Formula, System, Method, Remark, Result
film of cubic CoSi(100) on cubic LaCd(100), -, r²SCAN+rVV10, -, work of separation (WoS) 3.06 J/m^2; shortest distance across the interface 2.60 angstrom; contact potential Vc 1.76 eV
Fm-3m NbN(100) on Fm-3m Na2S(110), -, r²SCAN+rVV10, this method failed a lab check: work of separation, work of separation (WoS) 0.90 J/m^2
"TiSi2 on Si(001), with segregated Pt", -, r²SCAN with HSE06 band edges, this method failed its lab check, electron Schottky barrier 0.63 eV; hole Schottky barrier 0.49 eV
P4/mmm SrNb4O6(001) on I4/mmm Sr2ZnN2(001), -, r²SCAN+rVV10, -, shortest distance across the interface 2.25 angstrom; interface dipole potential 2.48 eV
Sn(100)/AlN(11−20) interface, -, r²SCAN+rVV10 with HSE06 band edges, -, electron Schottky barrier 2.70 eV
crystalline Ti3Al in contact with a-Al2O3, -, DFT (r2SCAN), a learned potential made the glass, work function of the separated electrode 3.959 eV; unrelaxed W_sep 3.202 J/m^2
film of face-centered cubic Rh(111) on cubic Pd13Te3(111), -, r²SCAN+rVV10, -, work of separation (WoS) 3.15 J/m^2; shortest distance across the interface 2.59 angstrom; contact potential Vc 0.63 eV
hexagonal CdSe(10-10) grown on cubic InSb(110), -, r²SCAN+rVV10 with HSE06 band edges, -, Ev(CdSe) - Ev(InSb) -1.24 eV; Ec(CdSe) - Ec(InSb) 0.13 eV
Cu3Au(111)/CoSi2(111) interface, -, r²SCAN+rVV10, -, interfacial cleavage energy 2.85 J/m^2; adhesion energy Wad (capped at twice the metal's surface energy) 2.85 J/m^2; interlayer distance at the interface 1.86 angstrom
YSn3/ZnO(10-10), -, r²SCAN with HSE06 band edges, this method failed its lab check, electron Schottky barrier -0.24 eV; hole Schottky barrier 2.74 eV
Mo on amorphous Al2O3, -, DFT (r2SCAN), a learned potential made the glass, work function of the separated electrode 4.063 eV; unrelaxed W_sep 2.121 J/m^2
Pt2Ge on AlGaN2(10-10), -, DFT (r2SCAN), -, interfacial energy 1.29 J/m^2
Si in Cu at 800 K, -, DFT (r2SCAN), -, ΔG_seg at grain boundaries -0.407 eV; lowest site segregation energy ΔE_seg -0.515 eV; excess volume per solute atom 0.768 Å³
LaPt5/InGaP2(110), -, DFT (r2SCAN), -, interfacial energy 0.28 J/m^2
monoclinic Ni3Sn4(20-1)/orthorhombic YCuS2(001), -, r²SCAN+rVV10 with HSE06 band edges, this method failed a lab check: a barrier's change between two metals on one substrate, electron Schottky barrier 1.06 eV; hole Schottky barrier 1.59 eV
"crystalline W3AlN4 in contact with a-HfO2, with 4.5 O/nm² at the interface", -, DFT (r2SCAN), a learned potential made the glass, work function of the separated electrode 5.561 eV
monolayer MoSi2N4 on Pb(100), -, r²SCAN+rVV10 with HSE06 band edges, "this method failed a lab check: a barrier's change between two contacts, against spectra", electron Schottky barrier 0.177 eV; hole Schottky barrier 2.20 eV
I4/mmm Pt2Si(100) on I-42d ZnSnAs2(100), -, r²SCAN+rVV10, this method failed a lab check: work of separation, work of separation (WoS) 1.66 J/m^2
cubic La(100)/triclinic HfZrO4(001) [baddeleyite (001)], -, r²SCAN+rVV10 with HSE06 band edges, this method failed a lab check: a barrier's change between two metals on one substrate, electron Schottky barrier 0.91 eV; hole Schottky barrier 4.46 eV
Ca(111)/SrMoO3(110) interface, -, r²SCAN+rVV10, this method failed its lab check, interfacial cleavage energy 1.82 J/m^2; adhesion energy Wad (capped at twice the metal's surface energy) 1.12 J/m^2; equilibrium wetting angle θeq 0 degrees
Ta2Co on Ga2AsSb(110), -, r²SCAN with HSE06 band edges, this method failed its lab check, electron Schottky barrier 0.19 eV; hole Schottky barrier 0.22 eV
Ge/Si(001) heterostructure with an interfacial Ge or Si atom replaced by Se, at a coverage of 1.69 × 10¹⁴ atoms cm⁻², DFT (r2SCAN), -, dopant segregation energy (interface minus Si bulk) 0.02 eV; dopant segregation energy (interface minus Ge bulk) -0.14 eV; E(impurity in Ge) − E(impurity in Si) 0.16 eV
Rh2Sb/Si(111), -, DFT (r2SCAN), -, interfacial energy -0.79 J/m^2
film of hexagonal Hf5Al3N(10-10) on monoclinic Cu2SnS3(010), -, r²SCAN+rVV10, this method failed a lab check: work of separation, work of separation (WoS) 2.29 J/m^2